Ta4CoLiK6O12F6 (P-3m1, #164) / r²SCAN+rVV10 / bulk modulus 117 GPa
Na2AgAl4Si2 (I4/mmm) / r2SCAN meta-GGA / bulk modulus 53 GPa
Pb3SrSe4 (Pm-3m, #221) / r²SCAN+rVV10 / bulk modulus 53 GPa
SnS2 (Fd-3m) / r²SCAN+rVV10 / bulk modulus 47 GPa [experiment: SnS2 (berndtite, P-3m1): bulk modulus 29 GPa (single crystal, linear P-V fit to 5 GPa, static compression)]